r2SCAN+rVV10 gives BeTe2Zn (Pmn21) (at a temperature of 600 K) a κ_ph of 7.5 W/m·K, a κ_L (isotopically pure) of 7.7 W/m·K, a κ_lat (grain size 100 nm) of 4.1 W/m·K, a lattice thermal diffusivity α_L of 4.7 mm²/s, an isochoric heat capacity per unit volume of 1.60 MJ/(m³ K) and a heat-capacity-weighted relative anharmonic linewidth (% of phonon frequency) of 1.8.
r2SCAN meta-GGA gives quartz-type BAsO4 (P3121) (at 600 K) a lattice thermal conductivity along the a axis of 4.1 W/m·K, a κ_L,b of 4.1 W/m·K and a c-axis lattice thermal conductivity of 7.5 W/m·K.
r2SCAN meta-GGA gives CaMnOSe (Cmc21) (at a temperature of 300 K) a lattice thermal conductivity along the a axis of 4.5 W/m·K, a κ_L,b of 3.1 W/m·K and a c-axis lattice thermal conductivity of 3.5 W/m·K.
r2SCAN+rVV10 predicts that S2SnSr (P21/c) (at a temperature of 300 K) has a lattice thermal conductivity along the a axis of 2.7 W/m·K, a κ_L,b of 1.6 W/m·K and a c-axis lattice thermal conductivity of 2.8 W/m·K.
r2SCAN+rVV10 gives As2Ca3P (P-62m) (at a temperature of 600 K) a κ_ph of 2.4 W/m·K, a κ_L (isotopically pure) of 2.4 W/m·K, a κ_lat (grain size 100 nm) of 1.8 W/m·K, a lattice thermal diffusivity α_L of 1.5 mm²/s, an isochoric heat capacity per unit volume of 1.61 MJ/(m³ K) and a heat-capacity-weighted relative anharmonic linewidth (% of phonon frequency) of 3.0.
r2SCAN+rVV10 predicts that ZnInAlTe2Se2 (P1) (at 600 K) has a lattice thermal conductivity along the a axis of 2.3 W/m·K, a κ_L,b of 2.6 W/m·K and a c-axis lattice thermal conductivity of 2.6 W/m·K.
r2SCAN meta-GGA predicts that BaEu2PtO5 (P-4b2) (at 300 K) has a lattice thermal conductivity along the a axis of 1.9 W/m·K, a κ_L,b of 1.9 W/m·K and a c-axis lattice thermal conductivity of 2.6 W/m·K.
r2SCAN+U gives MgMo2O10P2 (P-1) (at a temperature of 600 K) a κ_ph of 3.1 W/m·K, a κ_L (isotopically pure) of 3.1 W/m·K, a κ_lat (grain size 100 nm) of 2.8 W/m·K, a lattice thermal diffusivity α_L of 1.0 mm²/s, an isochoric heat capacity per unit volume of 3.02 MJ/(m³ K) and a heat-capacity-weighted relative anharmonic linewidth (% of phonon frequency) of 4.1.
r2SCAN+rVV10 gives Ge(SO4)2 (C2/c) (at 300 K) a lattice thermal conductivity along the a axis of 3.0 W/m·K, a κ_L,b of 1.0 W/m·K and a c-axis lattice thermal conductivity of 6.9 W/m·K.
r2SCAN meta-GGA gives FIrSe2 (C2/m) (at a temperature of 600 K) a lattice thermal conductivity along the a axis of 9.2 W/m·K, a κ_L,b of 4.9 W/m·K and a c-axis lattice thermal conductivity of 7.4 W/m·K.
r2SCAN meta-GGA predicts that Gd3InO6 (R-3) (at 300 K) has a κ_ph of 11 W/m·K, a κ_L (isotopically pure) of 11 W/m·K, a κ_lat (grain size 100 nm) of 5.3 W/m·K, a lattice thermal diffusivity α_L of 4.7 mm²/s, an isochoric heat capacity per unit volume of 2.28 MJ/(m³ K) and a heat-capacity-weighted relative anharmonic linewidth (% of phonon frequency) of 1.7.
r2SCAN+U gives C2MgMnO6 (R-3) (at a temperature of 600 K) a lattice thermal conductivity along the a axis of 4.5 W/m·K, a κ_L,b of 4.5 W/m·K and a c-axis lattice thermal conductivity of 3.7 W/m·K.